Computed values

ordered CaSe0.5S0.5 (10-17) surface (R-3m), half a layer of Se termination above Ca, from the bulk band edges by HSE06 -> VBM depth below vacuum 5.73 eV
Ba3ZnNb2O9 (P-3m1), (01-12) surface, ending in half a plane of O over BaNbO by r²SCAN -> directionally averaged tensile surface stress 0.9 N/m
ZnSr2S3 (Pnma), Va_{Sr} center, on the 4c site with fractional coordinates (0.24, 0.25, 0.96) by HSE06 -> E(0/2+) - E_VBM 0.70 eV, E_CBM - E(0/2+) 2.68 eV, E(2-/0) - E_VBM 1.09 eV, E_CBM - E(2-/0) 2.29 eV
VZn2BiO6 (P-1), Va_{V} center by r²SCAN with HSE06 band edges -> no. of unpaired e⁻ (charge -3) 0.00, no. of unpaired e⁻ (charge -5) 0.00
Sb2TeSe2 (R3m) by r²SCAN+rVV10 -> layer strain upon isolation from the bulk -0.4 %, stacking period per layer in the parent crystal 9.89 Å, minimum interlayer atom–atom distance 3.79 Å
MgZnRhO4 (Imma), (101) surface, ending in half a plane of Mg over Zn by r²SCAN -> vertical relaxation of surface magnesium (negative towards the centre of the slab) -0.17 Å
RuLaCa2 (Cmcm) by r²SCAN+rVV10 -> E_exf 64.9 meV/Å², E_exf 313 meV per atom, N(EF) of the monolayer 0.76 per eV per atom, monolayer work function 2.97 eV, single-layer total magnetization 0.54 μB per formula unit
Cu3Y3Sb4 (I-43d), vanadium-on-copper substitution, under the most favorable growth conditions for the defect by r²SCAN with HSE06 band edges -> formation energy ΔEf with the Fermi level at the center of the bandgap 2.26 eV